formula	space group	case	theory	¹⁷O Fermi contact term [MHz]	anisotropic ¹⁷O hyperfine coupling constant b (A∥ = a + 2b) [MHz]	¹⁷O quadrupolar coupling constant C_Q [MHz]	spin density integrated over the atom's Voronoi cell [electrons]
alpha-quartz SiO2	P3_221	defect pair of Sn substituting for Si and an O-site vacancy, charge -1, spin 1/2, about C1 symmetry, nucleus: O with 1 Si at 1.58 Å and 1 Sn at 2.02 Å, 2.02 Å from the atom with the most spin	DD-PBE0 on HSE06 geometries	-28.1	-4.32	-4.46	0.026